DFT results

At the LDA level, trigonal Ag2 Mg1 Sr1 Zn2 (P-3m1) shows a density of states within about 0.2 eV of the Fermi level of 0.425 states/eV per atom.
According to HSEsol, V4ZnAlN2 (P-6m2) has a density of states within about 0.2 eV of the Fermi level of 0.426 states/eV per atom.
At the PBEsol level, tetragonal diiron carbide (Fe2C) (I4/mcm) shows a density of states within about 0.2 eV of the Fermi level of 0.906 states/eV per atom, a spin polarisation near the Fermi level of -28.83 % and a largest spin moment on one atom of 1.633 μB.
According to LDA, Y2InSn (Amm2) has a density of states within about 0.2 eV of the Fermi level of 0.736 states/eV per atom and a mean Fermi velocity of 3.537 10⁵ m/s.
At the HSE12 level, Ru2CoAl3 (P4/mmm) shows a density of states within about 0.2 eV of the Fermi level of 0.311 states/eV per atom, a shear modulus (Hill average) of 132.3 GPa, a Young's modulus (Hill average) of 329.2 GPa, an elastic constant C11 of 386.0 GPa, an elastic constant C12 of 98.95 GPa and an elastic constant C13 of 141.6 GPa.
At the HSE06 level, tetragonal Ge1 Sb1 Zr1 (P4/nmm) (+1% strain applied along the [001] axis) shows a density of states within about 0.2 eV of the Fermi level of 0.287 states/eV per atom, an energy relative to the unstrained cell of 1.181 meV/atom and a uniaxial stress, positive in tension of 1.958 GPa.
At the r2SCAN+SOC level, tetragonal Mg1 Ru2 Ta1 (P4/mmm) shows a density of states within about 0.2 eV of the Fermi level of 0.528 states/eV per atom.
At the HSE06 level, cubic Al1 Ba3 O1 (Pm-3m) (same cell size and shape as Ba3InO) shows a density of states within about 0.2 eV of the Fermi level of 0.829 states/eV per atom.
At the AM05 level, tetragonal Au1 Pt2 Zn3 (P4/mmm) shows a density of states within about 0.2 eV of the Fermi level of 0.261 states/eV per atom.
According to r2SCAN+SOC, BaPtAuIn (R3m) has a density of states within about 0.2 eV of the Fermi level of 0.463 states/eV per atom and a mean Fermi velocity of 6.309 10⁵ m/s.
At the LDA level, tetragonal Ag1 Ga5 Zr1 (P4/mmm) shows a density of states within about 0.2 eV of the Fermi level of 0.364 states/eV per atom.
According to r2SCAN, SrIn2H2 (P-3m1) has a density of states within about 0.2 eV of the Fermi level of 0.045 states/eV per atom.
According to WC, hcp silver (P63/mmc) has a density of states within about 0.2 eV of the Fermi level of 0.284 states/eV per atom and a mean Fermi velocity of 13.39 10⁵ m/s.
According to PBEsol, hexagonal Cu1 Zn1 (P-6m2) has a density of states within about 0.2 eV of the Fermi level of 0.301 states/eV per atom, a mean Fermi velocity of 10.25 10⁵ m/s, a Drude plasma energy (mean over directions) of 8.825 eV, a Drude plasma energy (in the basal plane) of 8.575 eV, a Drude plasma energy (along c) of 9.305 eV and a resistivity times mean free path, ρλ (mean over directions) of 7.315 10⁻¹⁶ Ω m².
At the r2SCAN level, tetragonal N2 Ta1 Zn1 (I41/amd) (same cell size and shape as MgTaN2) shows a density of states within about 0.2 eV of the Fermi level of 0.215 states/eV per atom.
According to LDA, tetragonal Nb2 Pt1 (I4/mcm) (under 12 GPa) has a density of states within about 0.2 eV of the Fermi level of 0.949 states/eV per atom.
According to LDA, rhombohedral Sb (R-3m) (-0.5% biaxial strain in the (11-20) plane) (remark: doubtful: the k-mesh, or the interpolation on it, may be too coarse) has a density of states within about 0.2 eV of the Fermi level of 0.069 states/eV per atom.
At the HSE06 level, D019 MoRh3 (P63/mmc) shows a density of states within about 0.2 eV of the Fermi level of 0.623 states/eV per atom.
At the r2SCAN level, monoclinic Mo5 Ta1 (P2/m) (+1% strain applied along the [100] axis) shows a density of states within about 0.2 eV of the Fermi level of 0.478 states/eV per atom, an energy relative to the unstrained cell of 1.365 meV/atom and a uniaxial stress, positive in tension of 2.694 GPa.
At the MS-PBEl level, rhombohedral Ba1 Ga1 Rh2 (R-3m) shows a density of states within about 0.2 eV of the Fermi level of 0.686 states/eV per atom and a mean Fermi velocity of 3.768 10⁵ m/s.
At the PBEsol level, tetragonal Ag1 Ba2 O4 (I4/mmm) (remark: doubtful: the average over energy may be far from the value at the Fermi level itself, and can even change the other way) shows a density of states within about 0.2 eV of the Fermi level of 0.193 states/eV per atom.
According to WC, LaAuGa2 (R-3m) (+3% biaxial strain in the (0001) plane, other dimensions held) has a density of states within about 0.2 eV of the Fermi level of 0.478 states/eV per atom and a mean Fermi velocity of 5.498 10⁵ m/s.
According to r2SCAN, hexagonal Ag1 In1 Ti1 (P63/mmc) has a density of states within about 0.2 eV of the Fermi level of 0.898 states/eV per atom, a resistivity times mean free path, ρλ (mean over directions) of 10.81 10⁻¹⁶ Ω m², a resistivity times mean free path, ρλ (in the basal plane) of 24.74 10⁻¹⁶ Ω m² and a resistivity times mean free path, ρλ (along c) of 5.083 10⁻¹⁶ Ω m².
According to r2SCAN+rVV10, 1T-VSe2 (P-3m1) (+2% uniaxial strain along [0001]) has a density of states within about 0.2 eV of the Fermi level of 0.517 states/eV per atom, a mean Fermi velocity of 1.787 10⁵ m/s, a spin polarisation near the Fermi level of 83.82 % and a largest spin moment on one atom of 1.320 μB.